Simulation summary

Sc3Co2Zn (space group P4/mmm); r2SCAN meta-GGA (remark: not the ground state; doubtful); average volume per atom 16.1 Å³ per atom
U2Ru2Ga (space group P4/mbm); r2SCAN meta-GGA (remark: doubtful: it includes the strain energy of another functional's geometry); E_f -0.30 eV/atom
ScHfP2 (space group R-3m); DFT (PBEsol); cell length a 3.676 Å; unit-cell edge length c 18.12 Å; density ρ 6.704 g/cm³; avg. NN distance rNN 2.602 Å
CeSF (space group P4/nmm), (001)-plane biaxial strain: +1.5%; PET-OMat-S (machine-learned potential); strain energy Es 3.117 meV atom⁻¹; avg. in-plane stress (+ = tension) 1.710 GPa